compound  theory  remark  result
isolated CO2 molecule on defect-free, free-standing hexagonal bilayer SiO2  transition-state theory on r²SCAN+rVV10  not checked against measurements; rough, by a factor of ten or more; no tunnelling  log10 of the rate of crossing the barrier through the sheet in s⁻¹ (per opening, from the gas at 1 bar, 25 °C) -5.3; log10 of the prefactor for crossing the barrier through the sheet in s⁻¹ (per opening, from the gas at 1 bar, 25 °C) 3.5; log10 of the rate of crossing the barrier through the sheet in s⁻¹ (per opening, from the gas at 1 bar, 400 °C) 0.2; log10 of the prefactor for crossing the barrier through the sheet in s⁻¹ (per opening, from the gas at 1 bar, 400 °C) 4.1
lone Ar atom on a single substrate-free layer of pristine 2D h-BN  transition-state theory on HSE06-D3(BJ) on r²SCAN+rVV10 geometries  not checked against measurements; bonds of the sheet break open; rough, by a factor of ten or more; no tunnelling  log10 of the rate of crossing the barrier through the sheet in s⁻¹ (per opening, from the gas at 1 bar, 25 °C) -230.0; log10 of the rate of crossing the barrier through the sheet in s⁻¹ (per opening, from the gas at 1 bar, 400 °C) -98.6
one Kr atom on free-standing graphene with a six-atom hole (one ring) whose 6 rim atoms each carry one H  transition-state theory on r²SCAN+rVV10  not checked against measurements; rough, by a factor of ten or more; no tunnelling  log10 of the rate of crossing the barrier through the sheet in s⁻¹ (per opening, from the gas at 1 bar, 25 °C) -44.7; log10 of the prefactor for crossing the barrier through the sheet in s⁻¹ (per opening, from the gas at 1 bar, 25 °C) 5.4; log10 of the rate of crossing the barrier through the sheet in s⁻¹ (per opening, from the gas at 1 bar, 400 °C) -16.6; log10 of the prefactor for crossing the barrier through the sheet in s⁻¹ (per opening, from the gas at 1 bar, 400 °C) 5.6
one S atom on free-standing graphene with a six-atom hole (one ring) whose 6 rim atoms are replaced by O  transition-state theory on r²SCAN+rVV10  not checked against measurements; assumes that the spin changes freely; rough, by a factor of ten or more; no tunnelling  log10 of the rate of crossing the barrier through the sheet in s⁻¹ (from where it lands, 25 °C) -17.1; log10 of the prefactor for crossing the barrier through the sheet in s⁻¹ (from where it lands, 25 °C) 13.5; log10 of the rate of crossing the barrier through the sheet in s⁻¹ (from where it lands, 400 °C) -0.2; log10 of the prefactor for crossing the barrier through the sheet in s⁻¹ (from where it lands, 400 °C) 13.4
one F atom on free-standing pristine monolayer 1H-WS2  transition-state theory on r²SCAN+rVV10  not checked against measurements; the atom probably desorbs more easily than it passes; rough, by a factor of ten or more; no tunnelling  log10 of the rate of crossing the barrier through the sheet in s⁻¹ (from where it lands, 25 °C) -48.5; log10 of the prefactor for crossing the barrier through the sheet in s⁻¹ (from where it lands, 25 °C) 11.4; log10 of the rate of crossing the barrier through the sheet in s⁻¹ (from where it lands, 400 °C) -15.1; log10 of the prefactor for crossing the barrier through the sheet in s⁻¹ (from where it lands, 400 °C) 11.4
one Ar atom on free-standing pristine monolayer InSe  transition-state theory on rev-vdW-DF2 on r²SCAN+rVV10 geometries  not checked against measurements; rough, by a factor of ten or more; no tunnelling  log10 of the rate of crossing the barrier through the sheet in s⁻¹ (per opening, from the gas at 1 bar, 25 °C) -75.4; log10 of the rate of crossing the barrier through the sheet in s⁻¹ (per opening, from the gas at 1 bar, 400 °C) -30.2
one Ne atom on free-standing pristine monolayer 1H-TaS2  transition-state theory on optB86b-vdW on rev-vdW-DF2 geometries  not checked against measurements; rough, by a factor of ten or more; no tunnelling  log10 of the rate of crossing the barrier through the sheet in s⁻¹ (per opening, from the gas at 1 bar, 25 °C) -85.9; log10 of the rate of crossing the barrier through the sheet in s⁻¹ (per opening, from the gas at 1 bar, 400 °C) -34.7
single Xe atom on freestanding graphene with a pore formed by removing one C₆ ring and replacing the 6 edge atoms with N  transition-state theory on RPBE-D3(0) on r²SCAN+rVV10 geometries  not checked against measurements; rough, by a factor of ten or more; no tunnelling  log10 of the rate of crossing the barrier through the sheet in s⁻¹ (per opening, from the gas at 1 bar, 25 °C) -36.1; log10 of the rate of crossing the barrier through the sheet in s⁻¹ (per opening, from the gas at 1 bar, 400 °C) -12.8
single CH4 molecule on a suspended graphene membrane with a nanopore left by one missing six-membered ring and 6 oxygen atoms replacing the rim carbons  transition-state theory on r²SCAN+rVV10  not checked against measurements; rough, by a factor of ten or more; no tunnelling  log10 of the rate of crossing the barrier through the sheet in s⁻¹ (per opening, from the gas at 1 bar, 25 °C) -8.1; log10 of the prefactor for crossing the barrier through the sheet in s⁻¹ (per opening, from the gas at 1 bar, 25 °C) 4.4; log10 of the rate of crossing the barrier through the sheet in s⁻¹ (per opening, from the gas at 1 bar, 400 °C) 0.0; log10 of the prefactor for crossing the barrier through the sheet in s⁻¹ (per opening, from the gas at 1 bar, 400 °C) 5.5
isolated Br atom on unsupported monolayer WS2 (1H phase) with one upper-surface S vacancy  transition-state theory on r²SCAN+rVV10  not checked against measurements; bonds of the sheet break open; the atom probably desorbs more easily than it passes; rough, by a factor of ten or more; no tunnelling  log10 of the rate of crossing the barrier through the sheet in s⁻¹ (from where it lands from above, 25 °C) -134.4; log10 of the prefactor for crossing the barrier through the sheet in s⁻¹ (from where it lands from above, 25 °C) 12.2; log10 of the rate of crossing the barrier through the sheet in s⁻¹ (from where it lands from above, 400 °C) -52.7; log10 of the prefactor for crossing the barrier through the sheet in s⁻¹ (from where it lands from above, 400 °C) 12.2
one HF molecule on free-standing monolayer h-BN with a four-atom hole (one N and its three neighbours) whose 6 rim atoms are replaced by O  transition-state theory on r²SCAN+rVV10  not checked against measurements; rough, by a factor of ten or more; no tunnelling  log10 of the rate of crossing the barrier through the sheet in s⁻¹ (per opening, from the gas at 1 bar, 25 °C) 3.6; log10 of the prefactor for crossing the barrier through the sheet in s⁻¹ (per opening, from the gas at 1 bar, 25 °C) 4.4; log10 of the rate of crossing the barrier through the sheet in s⁻¹ (per opening, from the gas at 1 bar, 400 °C) 4.6; log10 of the prefactor for crossing the barrier through the sheet in s⁻¹ (per opening, from the gas at 1 bar, 400 °C) 5.0
one He atom on free-standing graphene with a six-atom hole (one ring) whose 6 rim atoms each carry one H  transition-state theory on HSE06-D3(BJ) on r²SCAN+rVV10 geometries  not checked against measurements; rough, by a factor of ten or more; no tunnelling  log10 of the rate of crossing the barrier through the sheet in s⁻¹ (per opening, from the gas at 1 bar, 25 °C) -0.6; log10 of the rate of crossing the barrier through the sheet in s⁻¹ (per opening, from the gas at 1 bar, 400 °C) 3.6